Calculated properties

Task: estimate the PBEsol result for the band of the symmetric Hf-O stretch of O bonded to C and Hf (one mode per cell) at the reacting site after the step O-Hf(OMe)3* → O-HfH(OMe)2* + H2C=O (earlier: Hf(OMe)4 monomer binds at O-H and loses OMe as MeOH) on hydroxylated (101) face of α-cristobalite SiO2 with 4.9 OH nm⁻² present as single silanols (1.6 nm² cell) (remark: such values missed their lab check in r2SCAN+rVV10; another conformer than in r2SCAN+rVV10; the product may have lower forms; less sure, as it couples to atoms that were held).
Answer: harmonic frequency 486 1/cm